{"compound": "TiRu4Al3", "space_group": "I4/mmm", "system": "V_Ti^{0}, pure-element reservoirs, 32-atom supercell", "method": "DFT-HSE06", "remark": "doubtful: it includes the strain energy of another functional's geometry", "formation energy [eV]": 6.4}